Al5As4In2P3 [R3m] (-4.5% uniaxial strain along [0001]) was studied in MACE-MPA-0+D3(BJ) (machine-learned potential), where its energy relative to the unstrained cell equals 18.13 meV/atom and its uniaxial stress, positive in tension equals -5.439 GPa.
Within DFT (LDA), B2 CoTi [Pm-3m] (+6.75% shear strain between [001] and [110]) (remark: doubtful) is found to have an energy relative to the unstrained cell of 10.67 meV/atom and a shear stress of 4.210 GPa.
Within DFT-PBEsol, C2CuNa [P4/mmm] (-1% biaxial strain in the (110) plane) is found to have an energy relative to the unstrained cell of 2.799 meV/atom and a mean in-plane stress, positive in tension of -2.713 GPa.
Within DFT (LDA), InIrMgZr [F-43m] (+1.5% biaxial strain in the (001) plane) is found to have an energy relative to the unstrained cell of 2.588 meV/atom and a mean in-plane stress, positive in tension of 1.682 GPa.
wurtzite beryllia (+1% uniaxial strain along [11-20]) was studied in DFT-PBEsol, where its energy relative to the unstrained cell equals 0.706 meV/atom and its uniaxial stress, positive in tension equals 3.801 GPa.
Within PET-OMat-S (machine-learned potential), BaCaTe3Zn [Cmcm] (+4.5% shear strain between [001] and [100]) is found to have an energy relative to the unstrained cell of 3.707 meV/atom and a shear stress of 0.766 GPa.
Within vdW-DF2, 2H-SiC [P63mc] (-3% uniaxial strain along [0001]) is found to have an energy relative to the unstrained cell of 15.84 meV/atom and a uniaxial stress, positive in tension of -15.47 GPa.
CHf2N4 [P-3m1] (-2% uniaxial strain along [0001]) was studied in DFT (LDA), where its energy relative to the unstrained cell equals 4.311 meV/atom and its uniaxial stress, positive in tension equals -5.643 GPa.
Within DFT (r2SCAN), CuKMgS2 [P2/c] (+4.5% shear strain between [001] and [010]) is found to have an energy relative to the unstrained cell of 2.481 meV/atom and a shear stress of 0.749 GPa.
Within DFT-PBEsol, F4LuS4Sc3 [I4mm] (+2.25% biaxial strain in the (110) plane) is found to have an energy relative to the unstrained cell of 8.167 meV/atom and a mean in-plane stress, positive in tension of 3.953 GPa.
Pb5S4Se2Sn [P-3m1] (+2.4% biaxial strain in the (11-20) plane, other dimensions held) was studied in DFT-PBEsol, where its energy relative to the unstrained cell equals 10.76 meV/atom and its mean in-plane stress, positive in tension equals 2.726 GPa.
CuO6Sc3 [P-1] (-1.5% biaxial strain in the (010) plane) was studied in DFT (LDA), where its energy relative to the unstrained cell equals 5.485 meV/atom and its mean in-plane stress, positive in tension equals -5.724 GPa.
PbCdSn2Se4 [C2/m] (+3% biaxial strain in the (010) plane) was studied in DFT-PBEsol, where its energy relative to the unstrained cell equals 12.38 meV/atom and its mean in-plane stress, positive in tension equals 2.441 GPa.
PtS6Zr2 [P-3m1] (+1% uniaxial strain along [1-100]) was studied in rVV10, where its energy relative to the unstrained cell equals 0.889 meV/atom and its uniaxial stress, positive in tension equals 1.312 GPa.
silver aluminum diselenide [P-4m2] (+1.5% biaxial strain in the (001) plane) was studied in PET-OMAD-S (machine-learned potential), where its energy relative to the unstrained cell equals 1.838 meV/atom and its mean in-plane stress, positive in tension equals 0.833 GPa.
Within DFT-PBEsol, Pb2SSe [C2/m] (-3% biaxial strain in the (001) plane) is found to have an energy relative to the unstrained cell of 16.43 meV/atom and a mean in-plane stress, positive in tension of -3.331 GPa.